Computed values

formula, system, method, remark, binding energy E_b of the hafnium 4f7/2 level with respect to the vacuum level of the surface without adsorbates (calibrated to one measured line) [eV]
monoclinic HfO2(-111) fluorinated to 18.3 F atoms/nm², "surface Hf atom (bonded to 4 F and 4 O; 2.3 Å below the adsorbate-free surface's top heavy atom) beside intact adsorbed HF, adsorbed at a surface density of 0.76 × 10¹⁴ per cm²", PBEsol ΔSCF on r²SCAN+rVV10 geometries, "its lab check passed, but had no case like this; the surface is metastable, as it has a lower form; its calibration, in a metal, may not carry over; a bond of the surface opens; less sure for a transition metal in a compound", 24.48